DFT-r2SCAN gives rhombohedral EuGa2Sb2O7 (R32) a V/N of 16.6 A^3/atom.